Computed values

compound, space group, method, enthalpy of formation [eV atom⁻¹]
monoclinic Cl4Tl, "C2/m, no. 12", r2SCAN+rVV10, -0.76
YCo12, I4/mmm, r2SCAN, -0.04
cubic sodium thioarsenite (Na3AsS3), "P213, no. 198", r2SCAN, -1.02
TiNb4Mn5, P4/mmm, r2SCAN, -0.01